crystal	symmetry	case	method	remark	result
PbF3	R-3	-	HSE06+D3	-	formation energy -2.12 eV per atom
rhombohedral NdMoN3	R3c, no. 161	neutral missing N atom	r²SCAN	4f moments left out	vacancy-induced Δμ_tot 0.97 μ_B
CsKZnPH	Cmc21	-	r2SCAN+rVV10	-	magnetic moment 0.00 Bohr magnetons per atom
tetragonal Cd14SnTe16	P-42m, no. 111	-	r2SCAN+rVV10	-	density 5.74 g/cm^3; cohesion energy 2.48 eV per atom